Simulation summary

Task: estimate the PBEsol on HSE06 geometries result for Ge_Al–N_i in wurtzite aluminium nitride [P63mc] (charge +1, spin 1/2, about Cs symmetry, nucleus: Al with 4 N at 1.86 to 1.88 Å, 1.88 Å from the atom with the most spin).
Answer: quadrupole coupling constant C_Q(²⁷Al) 8.67 MHz and net spin within the atom's Voronoi cell 0.009 electrons

Q: What does PBEsol on HSE06 geometries give for the Rh_Al defect in alpha-aluminium oxide [R-3c] (charge -3, spin 1/2, about C1 symmetry, nucleus: Al with 3 O at 1.78 Å, 2.29 Å from the atom with the most spin) (remark: this charge is never the stable one)?
A: The quadrupole coupling constant C_Q(²⁷Al) is 6.09 MHz and the net spin within the atom's Voronoi cell is -0.015 electrons.